{"compound": "TaFeNi2", "space_group": "P4/mmm", "method": "EAM (force field)", "bulk modulus [GPa]": 213}
{"compound": "Cs3MoO3F3", "space_group": "R3", "method": "WC", "remark": "doubtful: it includes the strain energy of another functional's geometry", "formation energy per atom [eV atom⁻¹]": -2.48}
{"compound": "HfPd2In", "space_group": "P4/mmm", "system": "-1.5% uniaxial strain along [100]", "method": "DFT (LDA)", "density of states within about 0.2 eV of the Fermi energy [states/eV per atom]": 0.499, "Fermi-surface average of v_F [10⁵ m/s]": 4.193, "strain energy per atom [meV/atom]": 1.098, "applied uniaxial stress (σ > 0 for tension) [GPa]": -1.134}
{"compound": "PdPtCu4Zn6", "space_group": "I4/mmm", "method": "DFT-HSE06", "theoretical bandgap [eV]": 0.00}
{"compound": "Ba2SrZr3O9", "space_group": "Pmm2", "method": "SevenNet-0 (machine-learned potential)", "remark": "without LO-TO splitting", "highest phonon wavenumber at q = 0 (without LO–TO splitting) [cm-1]": 753}
{"compound": "Ga4As3P", "space_group": "P-43m", "method": "DFT-r2SCAN", "G_Hill [GPa]": 50.70, "E_VRH [GPa]": 124.9, "elastic stiffness coefficient c11 [GPa]": 125.4, "elastic stiffness coefficient c12 [GPa]": 53.76, "elastic stiffness coefficient c44 [GPa]": 64.01}
{"compound": "Na2H4ScO4Cl", "space_group": "P4/nmm", "method": "DFT-PBEsol", "theoretical bandgap [eV]": 4.47}
{"compound": "BaPbRhGe2", "space_group": "I4mm", "method": "DFT-HSE06", "remark": "without LO-TO splitting", "highest phonon wavenumber at q = 0 (without LO–TO splitting) [cm-1]": 210}
{"compound": "Ag2Se3", "space_group": "R-3m", "method": "LDA+SOC", "density of states within about 0.2 eV of the Fermi energy [states/eV per atom]": 0.495}
{"compound": "strontium zirconate (SrZrO3)", "space_group": "Cmcm", "system": "+5.4% shear strain between [100] and [001]", "method": "rigid-ion Morse (force field)", "strain energy per atom [meV/atom]": 9.704, "shear stress component [GPa]": 4.093}
{"compound": "MgMnZn2N", "space_group": "P4/mmm", "system": "on the lattice of MgMnNi2N", "method": "DFT-PBEsol", "magnetic moment [Bohr magnetons per atom]": 0.32}
{"compound": "MgSnGeO5", "space_group": "C2/c", "method": "vdW-DF-cx", "theoretical bandgap [eV]": 2.12}
{"compound": "TaV4W5", "space_group": "P4/mmm", "method": "PET-MAD-S 1.6 (machine-learned potential)", "wavenumber of the lowest-lying optical phonon at the Brillouin zone centre (negative if imaginary) [cm-1]": 45.23}
{"compound": "ZrMo2Se8", "space_group": "P-3m1", "method": "DFT (LDA)", "remark": "doubtful: it includes the strain energy of another functional's geometry", "formation energy per atom [eV atom⁻¹]": -0.20}
{"compound": "C4Te6", "space_group": "P2_1/c", "method": "rVV10", "average distance from the Te site to its first coordination shell [Å]": 2.108}
{"compound": "CrFe2Ni5", "space_group": "I4/mmm", "system": "-3% biaxial strain in the (001) plane", "method": "DFT-PBEsol", "remark": "doubtful", "magnetic moment [Bohr magnetons per atom]": 0.64}